Calculated properties

With DFT (r2SCAN), we obtain for a Ga atom (bonded to 4 O; to 5 O without the defect; 2.77 Å from the defect) at interstitial H (charge +1; as a hydroxyl; nearest metals Ga at 2.3 Å, Ga at 2.6 Å, Ga at 2.8 Å, Ga at 2.8 Å and Ga at 2.8 Å) in amorphous ternary oxide containing indium and gallium in a mole ratio of 1 to 5 (remark: not checked against measurements; a learned potential made the glass; without the cell's charged background, about 0.2 eV higher per unit of positive charge; with the core hole its sign may differ) an initial-state Ga 1s binding-energy shift (relative to its element's mean in the defect-free film) of 0.35 eV and an initial-state Ga 1s binding-energy shift (relative to the same atom without the defect) of 0.10 eV. With DFT (r2SCAN), we obtain for F trapped at a vacancy of Ta in Ta4N5 (I4/m) (F next to 2 Ta and 3 N) (remark: not checked against measurements) a binding energy of interstitial F to the vacancy (positive if they attract, without zero-point energy) of 0.99 eV and a binding energy of interstitial F to the vacancy (positive if they attract, with zero-point energy) of 0.99 eV. Calculations on the reaction Si-O-H* + SiH(NMe2)3 → Si-O-SiH(NMe2)2* + HNMe2 (next cycle's ligand exchange; following O-H* + SiCl4 → O-SiCl3* + HCl and then O-SiCl3* + H2O → O-SiCl2(OH)* + HCl and then O-SiCl2(OH)* + H2O → O-SiCl(OH)2* + HCl and then O-SiCl(OH)2* + H2O → O-Si(OH)3* + HCl; the grafted Si is bonded to one O of the surface) on hydroxylated α-cristobalite SiO₂(101) (single silanols, 4.9 OH/nm²) (lateral cell size 1.63 nm²) with HSE06-D3(BJ)//r2SCAN+rVV10 (remark: not checked against measurements) yield an adsorption energy before reaction (negative if bound) of -1.16 eV, a reaction energy (from the separated reactants to the separated products) of -1.02 eV, a reaction energy (from the separated reactants to the separated products, at the best site found) of -1.17 eV, a reaction energy (from the separated reactants to the adsorbed products, before desorption) of -1.30 eV and a desorption energy of the gaseous product of 0.28 eV. Calculations on gaseous NHtBu (name: tert-butylaminyl radical) with binary-encounter-Bethe (BEB) theory on G0W0 levels//ωB97X-D3(BJ) (remark: this method missed its lab check) yield a peak total electron-impact ionization cross section of 13.8 Å². With r2SCAN+rVV10, we obtain for the reaction NMe2* + H* → HNMe2 (ligand's removal by adsorbed hydrogen; following HNMe2 → NMe2* + H*) on Cu(111) surface, no adsorbates or surface termination groups (lateral cell area of 0.88 nm²) a zero-point correction to the activation barrier (from the start of the path) of -0.07 eV and a zero-point correction to the reaction energy (to the separated products) of 0.14 eV. Calculations on a Ga atom (bonded to 4 O; 3.46 Å from the defect) at an O vacancy holding one H (charge +1; as H on metal; the missing O was bonded to 3 Ga; nearest metals Ga at 1.8 Å, Ga at 1.9 Å, Ga at 2.9 Å, Ga at 3.5 Å and Zn at 3.5 Å) in amorphous ternary oxide containing gallium and zinc in a mole ratio of 2 to 1 with DFT (r2SCAN) (remark: not checked against measurements; a learned potential made the glass; without the cell's charged background, about 0.2 eV higher per unit of positive charge; with the core hole its sign may differ) yield an initial-state Ga 1s binding-energy shift (relative to its element's mean in the defect-free film) of 0.33 eV and an initial-state Ga 1s binding-energy shift (relative to the same atom without the defect) of 0.24 eV. Calculations on the reaction Si2H6(g) + H* → SiH3* + SiH4(g) (exchange with a surface group; the molecule's Si atom gives one of its own H atoms to the leaving group, and takes the surface's) at a surface Sn atom next to Ge on Ge(001)-(2×1):H (lateral cell area of 2.56 nm²) with transition-state theory on rev-vdW-DF2//r2SCAN+rVV10 (remark: not checked against measurements) yield a log10 of the rate of crossing the barrier in s⁻¹ (from the gas at 1 Torr, per free site, 300 °C) of -10.4, a log10 of the rate of crossing the barrier in s⁻¹ (from the gas at 1 Torr, per free site, 400 °C) of -8.4, a log10 of the rate of crossing the barrier in s⁻¹ (from the gas at 1 Torr, per free site, 500 °C) of -7.0, a log10 of the rate constant of crossing the barrier in s⁻¹ (from the adsorbed state, 300 °C) of -2.1, a log10 of the rate constant of crossing the barrier in s⁻¹ (from the adsorbed state, 400 °C) of 0.1 and a log10 of the rate constant of crossing the barrier in s⁻¹ (from the adsorbed state, 500 °C) of 1.8. With LAK with a full core hole on r2SCAN geometries, we obtain for an O atom (neighbours Ga at 1.88 Å (which has 4 O), In at 2.04 Å (4 O), In at 2.19 Å (4 O); 3.09 Å from the defect) at an O vacancy (charge +2; the missing O was bonded to 1 In, 1 Ga and 1 Zn; nearest metals In at 2.4 Å, Zn at 2.5 Å, Ga at 3.0 Å, Ga at 3.4 Å and Zn at 3.8 Å) in amorphous InGaZnO4 of low density (4.75 g/cm³) (1 eV broadening, energy scale calibrated to ZnO's measured peak) (remark: such values missed their lab check; a learned potential made the glass; includes a lasting rearrangement of the glass) an onset of the O K-edge absorption (where the cross-section reaches 0.25 Mb) of 530.77 eV, a centroid of the O K-edge absorption (over 528 to 548 eV) of 538.08 eV, a peak energy of the O K-edge absorption (1st of 2 peaks) of 534.1 eV and a peak energy of the O K-edge absorption (2nd of 2 peaks) of 540.5 eV. Calculations on Ni on Ge's site in rutile GeO2 (P42/mnm) (charge 0, atom: Ge with 6 O at 1.87 to 1.91 Å, 2.9 Å from the defect) with r2SCAN ΔSCF (remark: such values missed their lab check) yield a core-level Ge 2p binding-energy shift (relative to the perfect crystal) of -0.16 eV, an initial-state part of the Ge 2p shift (relative to the perfect crystal) of -0.10 eV and a final-state (screening) part of the Ge 2p shift (relative to the perfect crystal) of -0.06 eV. Calculations on an O atom (neighbours Ga at 1.87 Å (which has 4 O), Zn at 2.08 Å (4 O), In at 2.18 Å (6 O), In at 2.40 Å (6 O); 2.6 Å from the defect) at an O vacancy (charge +2; the missing O was bonded to 1 In and 2 Ga; nearest metals In at 2.4 Å, Ga at 2.4 Å, Zn at 2.7 Å, Zn at 2.8 Å and Zn at 3.0 Å) in amorphous phase of In-Ga-Zn-O with 1:2:1 cation stoichiometry with r2SCAN with a full core hole (remark: such values missed their lab check; a learned potential made the glass) yield a shift of the onset of the O K-edge absorption (relative to the same atom without the defect) of -0.21 eV and a shift of the centroid of the O K-edge absorption (relative to the same atom without the defect) of -0.30 eV. Calculations on the Na–Na complex (Na_Mg–Na_Mg) in magnesium oxide (Fm-3m) (charge -1, spin 1/2, about C2v symmetry, nucleus: O with 4 Mg at 2.00 to 2.07 Å and 2 Na at 2.21 Å, 3.37 Å from the atom with the most spin) with DD-PBE0 on HSE06 geometries (remark: HSE06, which gave the structure, may spread the hole too far) yield an isotropic ¹⁷O hyperfine coupling a of -1.95 MHz, an axial ¹⁷O hyperfine coupling b (A∥ = a + 2b) of -3.15 MHz, a quadrupole coupling eQVzz/h of ¹⁷O of -1.00 MHz and a net spin on the atom (in its Voronoi cell) of 0.017 electrons. With r2SCAN+rVV10, we obtain for one NH3 molecule in amorphous SiOₓ with x = 1.5 (modelled as Si44O66) (at one cell's lowest site, centred 2.47 Å from the nearest atom of the undisturbed glass, closest contact N to Si 2.18 Å, at rest) (remark: the glass is a bond-switching model) a harmonic wavenumber of the guest with the glass held still (7th highest mode) of 630 cm-1, a harmonic wavenumber of the guest with the glass held still (8th highest mode) of 630 cm-1, a harmonic wavenumber of the guest with the glass held still (9th highest mode) of 260 cm-1, a harmonic wavenumber of the guest with the glass held still (10th highest mode) of 210 cm-1, a harmonic wavenumber of the guest with the glass held still (11th highest mode) of 190 cm-1 and a harmonic wavenumber of the guest with the glass held still (12th highest mode) of 170 cm-1. With HSE06 ΔSCF, we obtain for an O atom (bonded to 1 H at 0.97 Å, 1 Zn at 2.01 Å and 1 Sn at 2.02 Å; bonded to the added H and Sn; 1.5 Å into the amorphous InGa3Zn2O8 from the interface) at Sn on Ga's site with added H (charge +2; 0.6 Å into the amorphous InGa3Zn2O8 from the interface) in a stack of a-Al₂O₃ on a-InGa₃Zn₂O₈ (remark: atoms' shifts narrowly missed their lab check; one small model of the interface; includes a wider rearrangement of the stack; an unsure alignment) a core-level O 1s binding-energy shift (relative to the same atom without the defect) of 1.51 eV. Calculations on defect complex of an oxygen vacancy and an added hydrogen atom near the a-ZrO₂/a-Al₂O₃ heterointerface (in the amorphous Al₂O₃, 0.1 Å away from interface 1) with HISS (remark: one site in one model; includes a wider rearrangement of the stack; not checked against measurements) yield a binding energy (positive if bound) relative to a free H atom (charge -1 before and after) of 2.54 eV and a binding energy (positive if bound) relative to a free H atom (Fermi level at the CBM of amorphous ZrO2) of 2.54 eV. Calculations on Si on Hf's site next to Ti on Hf's site in HfSiO4 (I41/amd) (in its lowest form at each charge) with DD-r2SCAN (remark: not checked against measurements) yield a relaxation volume (charge +1, Fermi level at the valence band top) of -16.9 Å³ and a relaxation volume (charge +1, Fermi level at the conduction band bottom) of -13.0 Å³. Calculations on yttrium-doped Hf₀.₂₅Zr₀.₇₅O₂, antipolar orthorhombic phase (Pbca), 12.5% of cation sites doped, 3.12% of oxygen sites vacant as compensation (zero stress, one Zr₂₁Hf₇Y₄O₆₂ special quasirandom structure (SQS)) with r2SCAN+rVV10 yield an effective coordination number of O of 3.4 and a mean bond length of O of 2.148 Å. Calculations on a C atom (bonded to 3 Si at 1.79 to 1.80 Å; 2.1 Å from the defect's centre; 3.6 Å into the 4H-SiC from the interface) at a Si vacancy (charge -2; spin moment 2 μB; 5.3 Å into the 4H-SiC from the interface) in a stack of SiO2 on 4H-SiC(11-20) with PBEsol ΔSCF on HSE06 geometries (remark: atoms' shifts narrowly missed their lab check; one small model of the interface; the mean of any spin-split line) yield a core-level C 1s binding-energy shift (relative to the same atom without the defect) of -2.48 eV. Calculations on the removal of one surface atom as W(g) on O/W(110)-(2×1) at half-monolayer coverage, O in threefold hollows (A = 1.13 nm² per surface cell) with r2SCAN+rVV10 (remark: not checked against measurements; an upper bound) yield a removal energy (at the easiest site found, with any ligands taken from the surface) of 9.83 eV. With rev-vdW-DF2, we obtain for RuCl₂(CO)₃* + H* -> RuCl(CO)₃* + HCl* on Al/Ru-terminated RuAl (110) (remark: this method missed its lab check; the barrier may be too low, as DFT didn't follow the whole path; the saddle is mainly another motion than the bond's breaking) an activation barrier from the separately adsorbed reactants of 1.53 eV. With G0W0@ωB97X-D3(BJ)//ωB97X-D3(BJ), we obtain for gaseous PO(OH)2 (name: dihydroxooxophosphorus) (remark: not checked against measurements) a binding energy of occupied level 7 (counted from the highest, with levels of like energy grouped) of 15.3 eV, a binding energy of occupied level 8 (counted from the highest, with levels of like energy grouped) of 15.9 eV, a binding energy of occupied level 9 (counted from the highest, with levels of like energy grouped) of 16.9 eV, a binding energy of occupied level 10 (counted from the highest, with levels of like energy grouped) of 17.4 eV, a binding energy of occupied level 11 (counted from the highest, with levels of like energy grouped) of 18.4 eV and a binding energy of occupied level 12 (counted from the highest, with levels of like energy grouped) of 21.8 eV. Calculations on the second intermediate in the aqueous cleavage of the Si-O bond of Si(OSiH3)3-OH (a cluster model of SiO2) by water (helped by H2PO4⁻) (3 further explicit waters, etchant at 1 mol/L, associative path; at this point: adduct) with B3LYP-D4/C-PCM yield a Si-O distance (bond to the leaving group) of 1.697 Å. With PBEsol ΔSCF on r2SCAN+rVV10 geometries, we obtain for a C atom (in C4H10AlO; bonded to 2 H, C and Al) of the adsorbed product of the step O-AlEt2* + H2O2 → O-AlEt(OEt)* + H2O (earlier: AlEt3 monomer binds at O-H and loses Et as C2H6) on hydroxylated alpha-phase Al₂O₃ (0001) with 15.3 × 10¹⁴ bridging OH groups per cm² (at a coverage of 0.73/nm²) (remark: its lab check passed, but had no case like this; the product may have lower forms) a core-level C 1s binding energy (from the vacuum level of the adsorbate-free surface, calibrated to one measured line) of 287.84 eV. With optB88-vdW//rev-vdW-DF2, we obtain for Si-terminated tetragonal WSi₂(112) with 9.6 H per nm² preadsorbed plus a further adsorbed H atom (lateral cell area: 1.24 nm²) (remark: the same calculation in rev-vdW-DF2 missed its lab check on clean surfaces; the layer rearranges into a higher form than its reference, and a lower one may exist) a formation energy (against H2(g)) of 0.02 eV and a change in adsorption energy from the clean surface (positive if weaker) of 0.60 eV. Calculations on the elementary step *AlF + *H → *Al + *HF on the Al-terminated (10-11) surface of Ni₂Al₃ with harmonic transition-state theory on rev-vdW-DF2 (remark: this method missed its lab check on barriers; a lower path, on which other bonds change too, may exist) yield a log10 of the forward rate constant in s⁻¹ (200 °C, per site at unit coverages) of -14.3, a log10 of the forward rate constant in s⁻¹ (300 °C, per site at unit coverages) of -9.6, a log10 of the forward rate constant in s⁻¹ (400 °C, per site at unit coverages) of -6.2 and a log10 of the backward rate constant in s⁻¹ (300 °C, per site at unit coverages) of 7.6. With r2SCAN on HSE06 geometries, we obtain for the C–C complex (C_O–C_O) in monoclinic zirconia (charge -1, spin 1/2, on the O site with 4 Zr at a mean 2.21 Å and the O site with 3 Zr at a mean 2.09 Å, about C1 symmetry, nucleus: C with 1 C at 1.44 Å and 3 Zr at 2.17 to 2.26 Å, part of the defect and with the most spin) (remark: this charge is never the stable one) a net spin on the atom (in its Voronoi cell) of 0.358 electrons. Calculations on the F–C complex (Fᵢ–C_Si) in 4H-silicon carbide (Si_h site, net magnetic moment 1 μB at q = 0 and 0 μB at q = -1, not the lowest-energy form but a metastable one at q = -1) with hybrid DFT (HSE06) (remark: one charge is never the lowest (negative U); the pair isn't bound at some charges; such values missed their lab check) yield an emission width at 0 K (hole capture at charge -1) of 0.56 eV. Calculations on the decomposition of adsorbed SiH₄ to adsorbed SiH₃ and adsorbed H on silicon-terminated HfSi(210) (indexed with b < c < a) with harmonic transition-state theory on optB88-vdW//rev-vdW-DF2 (remark: the same calculation in rev-vdW-DF2 missed its lab check on barriers) yield a log10 of the forward rate constant in s⁻¹ (200 °C) of 11.4, a log10 of the forward rate constant in s⁻¹ (300 °C) of 11.8, a log10 of the forward rate constant in s⁻¹ (400 °C) of 12.0, a log10 of the backward rate constant in s⁻¹ (300 °C, per site at unit coverages) of 11.7 and a log10 of the reaction probability per collision from the gas (300 °C) of 0.0. Calculations on a wurtzite AlN(0001) thin-film capacitor with its top and bottom Pt(111) electrodes shorted together (8 cation planes thick, fcc Pt strained to fit the film, single domain, with 1/3 O added for each outermost cation at its top interface, polarized toward the top interface) with LDA on r2SCAN+rVV10 geometries (remark: the same calculation in HSE06 missed its lab check; an electrode reconstructed; an interface reacted) yield an electron barrier (interface that the polarization points away from) of 3.06 eV, an electron barrier (interface that the polarization points toward) of 1.83 eV, a hole barrier (interface that the polarization points away from) of 1.22 eV and a hole barrier (interface that the polarization points toward) of 2.45 eV. Calculations on a surface O atom (bonded to 2 Ti, and to Hf of the adsorbate; level with the adsorbate-free surface's top heavy atom; one of 2 alike) beside intact adsorbed HfCl4 on bare anatase TiO2(101) (coverage 0.86 per nm²) with r2SCAN on r2SCAN+rVV10 geometries yield a Bader charge of O (ground state) of -1.20 e and a Bader charge of O (with the core hole, counting its charge) of -0.77 e. Calculations on the aqueous cleavage of the Si-H bond of Si-H at a corner of a ten-atom cage cut from silicon and capped with H, as on a (111) face (a cluster model of silicon) by F⁻ with NH4⁺ (3 further explicit waters, etchant at 1 mol/L, its parts already together, associative path) with ωB97M-V/SMD//B3LYP-D4 (remark: this method missed its lab check; no saddle was found, so a constrained structure stands in for it) yield an electronic energy of the first transition state relative to the separated reactants (Si-F forms) of -7.8 kJ/mol. With ωB97M-V/C-PCM//B3LYP-D4 with no outer waters, we obtain for the electrochemical reduction of [Sn(C₂O₄)(OH)₃(H₂O)]⁻(aq) to [Sn(C₂O₄)(OH)]⁻(aq) + 3 H₂O by 2 e⁻ and 2 H⁺ (ligand, in any protonation state: oxalate) (remark: the same calculation in ωB97M-V/SMD missed its lab check) a standard reduction potential vs SHE of 0.26 V. With DFT (PBEsol), we obtain for NaCl-type GaN with 12.5% Mg and 12.5% Ge substitution on the cation sublattice (zero stress, one Ga₃₆Mg₆Ge₆N₄₈ special quasirandom structure (SQS)) (remark: not checked against measurements) a lattice constant a of 4.229 Å.